outdiffusion of nitrogen at the ScSi(010) surface with Sc termination, axes c < a < b, the most weakly bound atom of an adsorbed layer of 5.2 N atoms/nm² (3 per cell), with the others left on the surface, from its most stable site up to 2.15 Å deep to that on the surface | r2SCAN+rVV10 on rescaled rev-vdW-DF2 geometries (remark: not checked against measurements; a lower route may have been missed; not the effective barrier, as the route passes a lower minimum that would trap the atom) | ETS − EIS without zero-point energy: 0.11 eV